Crystal  Space group  Method  Result
Np2KRb3Te6  C2/m, No. 12  r2SCAN+rVV10  electrons per atom (filled shells, Rb 4p) 6.0; band centre from the valence band top (filled shells, Rb 4p) -11.07 eV; electrons per atom (filled shells, K 3p) 6.0; band centre from the valence band top (filled shells, K 3p) -13.16 eV; electrons per atom (filled shells, Np 6d) 2.3; electrons per atom (filled shells, Np 5f) 4.0
Cr2ScBaO8  P-3m1, No. 164  r2SCAN+U  electrons per atom (filled shells, O 2p) 4.8; band centre from the Fermi level (filled shells, O 2p) -4.52 eV
W3ZrTl2O12  R-3m, No. 166  DFT (r2SCAN)  electrons per atom (filled shells, Tl 6s) 1.9; band centre from the valence band top (filled shells, Tl 6s) -2.68 eV; electrons per atom (filled shells, Tl 6p) 0.4; band centre from the valence band top (filled shells, Tl 6p) -2.26 eV; electrons per atom (filled shells, Zr 4d) 1.7; band centre from the valence band top (filled shells, Zr 4d) -2.78 eV
C26H10F8  P-1  r2SCAN+rVV10  electrons per atom (filled shells, C 2p) 2.6; band centre from the valence band top (filled shells, C 2p) -5.37 eV; electrons per atom (filled shells, H 1s) 0.7; band centre from the valence band top (filled shells, H 1s) -6.02 eV; electrons per atom (filled shells, F 2p) 5.1; band centre from the valence band top (filled shells, F 2p) -6.86 eV
InRu6Ta5  P2/m, No. 10  DFT (r2SCAN)  electrons per atom (filled shells, In 5p) 2.4; band centre from the Fermi level (filled shells, In 5p) -4.03 eV
MgNiMnO9P2  Pnma, No. 62  r2SCAN+U  electrons per atom (filled shells, Ni 3d) 8.2; band centre from the valence band top (filled shells, Ni 3d) -2.38 eV; electrons per atom (filled shells, Mn 3d) 4.8; band centre from the valence band top (filled shells, Mn 3d) -4.30 eV; electrons per atom (filled shells, P 3p) 1.0; band centre from the valence band top (filled shells, P 3p) -6.06 eV
RhPd3Pt8  P1  DFT (r2SCAN)  electrons per atom (filled shells, Rh 4d) 8.1; band centre from the Fermi level (filled shells, Rh 4d) -2.68 eV; electrons per atom (filled shells, Pd 4d) 9.2; band centre from the Fermi level (filled shells, Pd 4d) -2.91 eV; electrons per atom (filled shells, Pt 5d) 8.9; band centre from the Fermi level (filled shells, Pt 5d) -3.35 eV
Ag8Al3  C2/m  DFT (r2SCAN)  electrons per atom (filled shells, Ag 4d) 9.8; band centre from the Fermi level (filled shells, Ag 4d) -5.37 eV; electrons per atom (filled shells, Al 3p) 2.6; band centre from the Fermi level (filled shells, Al 3p) -3.59 eV
Au2CuMg4  R-3m, No. 166  DFT (r2SCAN)  electrons per atom (filled shells, Cu 3d) 9.9; band centre from the Fermi level (filled shells, Cu 3d) -3.03 eV; electrons per atom (filled shells, Au 5d) 9.8; band centre from the Fermi level (filled shells, Au 5d) -5.30 eV
C19H11NO2  Pc  r2SCAN+rVV10  electrons per atom (filled shells, C 2p) 2.7; band centre from the valence band top (filled shells, C 2p) -5.56 eV; electrons per atom (filled shells, H 1s) 0.7; band centre from the valence band top (filled shells, H 1s) -6.73 eV; electrons per atom (filled shells, O 2p) 4.2; band centre from the valence band top (filled shells, O 2p) -6.31 eV
C8H34Al2N6O16P4  P-1  r2SCAN+rVV10  electrons per atom (filled shells, N 2p) 4.0; band centre from the valence band top (filled shells, N 2p) -6.46 eV; electrons per atom (filled shells, H 1s) 0.6; band centre from the valence band top (filled shells, H 1s) -5.72 eV; electrons per atom (filled shells, Al 3p) 0.7; band centre from the valence band top (filled shells, Al 3p) -4.67 eV
C10H9FN2O4  P-1  r2SCAN+rVV10  electrons per atom (filled shells, C 2p) 2.6; band centre from the valence band top (filled shells, C 2p) -5.24 eV; electrons per atom (filled shells, H 1s) 0.7; band centre from the valence band top (filled shells, H 1s) -5.35 eV; electrons per atom (filled shells, O 2p) 4.4; band centre from the valence band top (filled shells, O 2p) -3.46 eV
Sn2CoY3  Pnma, No. 62  DFT (r2SCAN)  electrons per atom (filled shells, Y 4d) 2.0; band centre from the Fermi level (filled shells, Y 4d) -1.90 eV; electrons per atom (filled shells, Co 3d) 7.8; band centre from the Fermi level (filled shells, Co 3d) -2.01 eV; electrons per atom (filled shells, Sn 5s) 1.3; band centre from the Fermi level (filled shells, Sn 5s) -7.68 eV
Ag5PtCa6  Cmmm, No. 65  DFT (r2SCAN)  electrons per atom (filled shells, Pt 5d) 9.5; band centre from the Fermi level (filled shells, Pt 5d) -2.89 eV; electrons per atom (filled shells, Ag 4d) 9.9; band centre from the Fermi level (filled shells, Ag 4d) -5.12 eV
FeCu5Al2  P4/mmm  DFT (r2SCAN)  electrons per atom (filled shells, Fe 3d) 6.8; band centre from the Fermi level (filled shells, Fe 3d) -2.58 eV; electrons per atom (filled shells, Cu 3d) 9.7; band centre from the Fermi level (filled shells, Cu 3d) -3.51 eV; electrons per atom (filled shells, Al 3p) 2.8; band centre from the Fermi level (filled shells, Al 3p) -3.92 eV
Sn2Ti5Sb  Pbam, No. 55  DFT (r2SCAN)  electrons per atom (filled shells, Ti 3d) 3.0; band centre from the Fermi level (filled shells, Ti 3d) -1.44 eV; electrons per atom (filled shells, Sn 5s) 1.4; band centre from the Fermi level (filled shells, Sn 5s) -8.05 eV; electrons per atom (filled shells, Sn 5p) 3.1; band centre from the Fermi level (filled shells, Sn 5p) -3.01 eV